DFT results

* Al2S3 (Fddd): r2SCAN mean atoms-in-molecules (AIM) charge on Al 2.37 e, mean atoms-in-molecules (AIM) charge on S -1.58 e